Calculated properties

Q: What does SCAN+rVV10 give for VWN2 [P-62m] (remark: doubtful: it includes the strain energy of another functional's geometry)?
A: The energy of mixing ΔE_mix (reference states: WN and VN, both in space group P-6m2) is -101.0 meV per atom.